Q: What does r2SCAN+rVV10 with HSE06 band edges + a hydrogenic model with r2SCAN's band mass give for an interstitial Ta atom in galena (PbS) (remark: a lower state may be missing; spin-orbit coupling matters here, and is left out; less sure for a partly filled d or f shell; this method missed its lab check)?
A: The (+/0) defect level above the top of the valence band is 0.80 eV and the (+/0) defect level below the bottom of the conduction band is 0.00 eV.

Task: estimate the harmonic free energies on optB88-vdW//rev-vdW-DF2 result for an adlayer of atomic I on Co/Si-terminated CoSi2(110) (1.21 nm² cell) (remark: not checked against measurements; rough, and ignores reactions; a lower bound, as no denser layer was counted).
Answer: θ$_{eq}$ at 200 °C and 10 Pa I2 7.4 per nm² and θ$_{eq}$ at 300 °C and 10 Pa I2 7.4 per nm²

Q: What does r2SCAN+rVV10//rev-vdW-DF2 give for the reaction HCl* → Cl* + H* on Si-terminated tetragonal MoSi2(112) precovered with 4.8 Si per nm² (1.24 nm² cell) (remark: the same calculation in rev-vdW-DF2 missed its lab check on clean surfaces' barriers)?
A: The activation energy (E$_{a}$) relative to the adsorbed reactant state is 0.17 eV, the TS energy vs. gas-phase reactant is -0.19 eV and the ΔE$_{TS}$ relative to the clean surface (gas-phase reference for both) is -0.14 eV.

Task: estimate the ωB97X-D3(BJ) result for the transition state for the gas-phase silylation reaction Al(CH$_{3}$)$_{2}$Cl + SiH$_{2}$Cl$_{2}$ → Al(SiHCl$_{2}$)(CH$_{3}$)$_{2}$ + HCl (singlet path).
Answer: distance between the H and Cl atoms of the bond being made 1.42 Å and Mayer bond order of the forming H-Cl bond 0.62

Task: estimate the r2SCAN with semicore states result for an In atom (bonded to 5 O at 2.04 to 2.32 Å) in amorphous indium zinc oxide with an atomic In:Zn ratio of 1:1 (defect-free, quenched sample 1) (remark: such values missed their lab check, which had only other elements; a learned potential made the glass).
Answer: ¹¹⁵In quadrupole coupling C_Q (eQV_zz/h) -219 MHz

Q: What does DD-PBE0 + transition-state theory with r2SCAN prefactors give for an O vacancy in amorphous In-Ga oxide (In:Ga = 1:2) (180-atom sample no. 2) (remark: a learned potential made the glass; not checked against measurements; corrected for the glass's own relaxation)?
A: The activation energy for defect diffusion (charge +2, 100–400 °C) is 1.56 eV and the log10 of the Arrhenius prefactor of the diffusivity in cm²/s for charge +2 between 100 and 400 °C is -1.4.

Q: What does a mean-field microkinetic model on optB88-vdW//rev-vdW-DF2 (worse than guessing on published processes) give for thermal ALD of TiAl on Al-terminated γ-TiAl(110) from TiF4, then Al(CH3CH(CH2)CH3)3 (doses: 10 Pa for 2 s then 100 Pa for 10 s, with 5 s purges) (remark: this model missed its lab check; saturation is unsure, as dense layers rebuild the surface; growth, off the film's composition, with solid TiC favoured; the co-reactant alone keeps depositing its own metal)?
A: The net Al GPC at 200 °C is 12 atoms/nm² and the net Ti GPC at 200 °C is 3.9 atoms/nm².

Task: estimate the rev-vdW-DF2 result for H adatom on Rh(111) already carrying 7.0 SiCl species/nm² (1.01 nm² cell).
Answer: shortest H–Rh bond length between adsorbate and surface 1.82 Å

Q: What does r2SCAN+rVV10 give for a single Re adatom on Re(0001)?
A: The closest Re separation at the diffusion saddle point (lowest-barrier hop) is 2.33 Å, the transition-state height above the clean surface's topmost atom, for the lowest-barrier hop is 1.76 Å, the Bader charge in the transition state (TS) of the easiest hop is -0.25 e and the absolute Hirshfeld spin moment of the adatom at the saddle point of the easiest hop is 0.00 Bohr magnetons.

Task: estimate the transition-state theory on optB88-vdW//r2SCAN+rVV10 (no better than guessing on published processes) result for the initial uptake of TaCl5 after the inhibitor aniline (100 Pa; a layer with a one-molecule gap in each cell wherever it stays) on bare Cu(111) versus amorphous SiO2 with 4.1 OH per nm² (precursor at 10 Pa) (remark: r2SCAN+rVV10 missed its lab check on sticking probabilities; first steps on ideal surfaces, not a film's selectivity; one patch of a glass that a learned potential made; the limits are for a further step that takes 1 s or no time; the slab has a lower form; this approach missed its lab check on selectivity).
Answer: lower bound on the uptake rate on Cu(111) relative to that on SiO$_{2}$ at 250 °C, as log10 -4.8, lower bound on the uptake rate on Cu(111) relative to that on SiO$_{2}$ at 400 °C, as log10 -7.4, lower bound on the uptake rate on Cu(111) relative to that on SiO$_{2}$ at 550 °C, as log10 -8.9, log10(uptake rate on Cu(111) / uptake rate on SiO$_{2}$) at 250 °C, upper limit 0.0, log10(uptake rate on Cu(111) / uptake rate on SiO$_{2}$) at 400 °C, upper limit 0.0 and log10(uptake rate on Cu(111) / uptake rate on SiO$_{2}$) at 550 °C, upper limit -0.1

Q: What does r²SCAN give for an O atom (bonded to 2 In, 1 Ga and 1 Zn; 3.29 Å from the defect) at an O vacancy (charge 0; the missing O was bonded to 3 In and 1 Ga; nearest metals Ga at 1.4 Å, In at 1.9 Å, In at 2.2 Å, In at 2.6 Å and Ga at 3.4 Å) in amorphous InGaZnO$_{4}$ (remark: such values missed their lab check; a learned potential made the glass)?
A: The ¹⁷O quadrupole coupling C_Q (eQV_zz/h) is -1.63 MHz and the quadrupole asymmetry parameter η is 0.52.

Q: What does RPBE give for N$_\text{i}$ migration in Au (path: the lowest for long-range travel) (remark: the same calculation in PBEsol missed its lab check)?
A: The minimum eigenvalue of ΔP$_{ij}$ = P$_{ij}$(saddle) − ⟨P$_{ij}$(ground state)⟩, averaged over orientations, P being the elastic dipole tensor (positive for expansion) is -1.8 eV, the middle eigenvalue of ΔP = P$_{saddle}$ − ⟨P$_{ground}$ state⟩, with ⟨ ⟩ the average over orientations (positive for lattice expansion) is 0.6 eV and the largest principal value of the saddle-point elastic dipole tensor relative to the orientationally averaged ground-state dipole tensor (positive for lattice expansion) is 0.6 eV.